Q: What does PBEsol give for brucite MgO2H2 (remark: the highest of several in any direction)?
A: The Γ-point LO phonon wavenumber is 3701 cm-1.

Q: What does PBE give for scheelite YLiF4 (remark: the highest of several in any direction)?
A: The Γ-point LO phonon wavenumber is 550 cm-1.

Q: What does optB88-vdW give for rock-salt AgF [Fm-3m] (remark: the same as its TO mode, since it is a metal in this method)?
A: The Γ-point LO phonon wavenumber is 182 cm-1.
When it is measured, the zone-centre LO phonon is 9.6 THz, or 320 cm⁻¹ (NaCl structure).

Q: What does r2SCAN give for perovskite CuKF3 [#140] (remark: the highest of several in any direction; with HSE06's ε∞)?
A: The Γ-point LO phonon wavenumber is 565 cm-1.

Q: What does r2SCAN+D4 give for O3-CoLiO2 (remark: the highest of several in any direction)?
A: The Γ-point LO phonon wavenumber is 691 cm-1.

Q: What does revPBE+D3 give for ZnO (remark: the highest of several in any direction)?
A: The Γ-point LO phonon wavenumber is 538 cm-1.
Experimentally, it has a zone-centre LO phonon of 72 meV, or 581 cm⁻¹ (hexagonal, 300 K).

Q: What does PBE+D3 give for ZrS3 [#11] (remark: the highest of several in any direction)?
A: The Γ-point LO phonon wavenumber is 514 cm-1.

Q: What does r2SCAN0 give for wurtzite AlN [P63mc] (remark: the highest of several in any direction)?
A: The Γ-point LO phonon wavenumber is 955 cm-1.
Experimentally, AlN (P63mc) has a zone-centre LO phonon of 912 cm⁻¹ (hexagonal, single crystal, E1, infrared spectroscopy).

Task: estimate the RPBE result for K2CrO4 [Pnma] (remark: it relaxed far from the starting structure; the highest of several in any direction).
Answer: Γ-point LO phonon wavenumber 933 cm-1

Task: estimate the RPBE result for scheelite SrWO4 [I41/a] (remark: the highest of several in any direction).
Answer: Γ-point LO phonon wavenumber 860 cm-1

Task: estimate the r2SCAN+rVV10 result for CdCl2 [#166] (remark: the highest of several in any direction).
Answer: Γ-point LO phonon wavenumber 238 cm-1

Q: What does r2SCAN give for ilmenite-type TiNiO3 (remark: the highest of several in any direction; with HSE06's ε∞)?
A: The Γ-point LO phonon wavenumber is 799 cm-1.